transition-state theory on optB88-vdW//r2SCAN+rVV10 (no better than guessing on published processes) run on bare molybdenum(110) versus amorphous SiO2, OH coverage 4.1 nm⁻², initial uptake of MoCl5 after the inhibitor ethanol (100 Pa; a layer with a one-molecule gap in each cell wherever it stays), precursor supplied at 10 Pa (remark: r2SCAN+rVV10 missed its lab check on sticking probabilities; first steps on ideal surfaces, not a film's selectivity; one patch of a glass that a learned potential made; the slab has a lower form; this approach missed its lab check on selectivity; uptake on Mo(110) is rough) finished: log10 of the ratio of the uptake rate on Mo(110) to that on SiO2 at 250 °C = 0.0